Computed values

formula & space group & method & volume by a learned potential, on a structure that it relaxed and DFT didn't [Å³ per atom] & formation energy by a learned potential, on a structure that it relaxed and DFT didn't [eV per atom] & energy above rivals by a learned potential, on a structure that it relaxed and DFT didn't [meV per atom] \\
\hline
Sr2Sn2Sb2Te & R-3m & a learned potential, on a structure that the potential relaxed and DFT didn't & 32.75 & -0.923 & 10 \\